Computed values

| formula | symmetry | system | functional | remark | result |
|---|---|---|---|---|---|
| CsAgTeS3 | P21/c | - | PBEsol | - | minimum interatomic distance 2.381 Å |
| SrMgZn2Si2 | P-3m1 | (11-20) surface, film thickness 6.3 Å | PBEsol | - | surface energy per unit area 0.9 J m⁻² |
| HfTiNi2 | R-3m | (11-20) surface, film thickness 6.2 Å | HSE06 | - | E_vac − EF 3.9 eV |
| V5Mo | P-3m1 | niobium dopant on a vanadium site (Nb_V) (site 1 of 3), substitution level 1/30 | PBEsol | - | density of electronic states g(E) within roughly 0.4 eV on either side of the Fermi level 1.367 states/eV per atom |
| FePd4Co3Pt | Cm | - | HSE06 | doubtful: it includes the strain energy of another functional's geometry | mixing enthalpy with respect to C2/m FePd4Pt4 and C2/m FePd4Co4 -72.35 meV/atom |
| ZrS3 | P21/m | Ag substituting for Zr, 25% Ag | LDA | doubtful | total magnetic moment per cell 0.413 Bohr magnetons; largest on-site spin moment 0.075 Bohr magnetons |
| Au3CuIn | P2_1/c | - | LDA | - | computed band gap Eg 0.0 eV |
| AgCuGa4 | P4/mmm | lead dopant on a silver site (Pb_Ag), substitution level 1/4 | HSE06 | - | density of electronic states g(E) within roughly 0.4 eV on either side of the Fermi level 0.256 states/eV per atom |